DFT results

[DFT-HSE06] Ga3AlP2Sb2 (Cmm2) (remark: without LO-TO splitting): highest-frequency Γ mode without LO–TO splitting = 392 cm⁻¹
[DFT-HSE06] WN (P63mc) (remark: without LO-TO splitting): highest-frequency Γ mode without LO–TO splitting = 666 cm⁻¹
[TPSS] Na2SnTeO6 (R-3) (remark: doubtful: it includes the strain energy of another functional's geometry): ΔHf = -1.48 eV/atom
[DFT-PBEsol] Mo2NiAl3 (R-3m): density of states N(E) averaged over approximately EF ± 0.2 eV = 0.496 states/eV per atom, Hill shear modulus = 129.2 GPa, Hill Young's modulus EH = 315.7 GPa, elastic constant C11 = 346.3 GPa, elastic constant C12 = 88.46 GPa, elastic constant C13 = 106.1 GPa